DFT results

Task: estimate the r²SCAN+rVV10 result for C14H34B18CoOS4 in P1.
Answer: hole mass (along a) 1.7 m_e

Task: estimate the r²SCAN shifted to the HSE06 gap result for K2CrMoN4 in P1.
Answer: refractive index at long wavelengths 3.09, electronic permittivity 9.52, refractive index at 589 nm 4.78, birefringence at long wavelengths 0.086, birefringence at 589 nm 0.423 and onset of direct absorption at 1 per μm 1.60 eV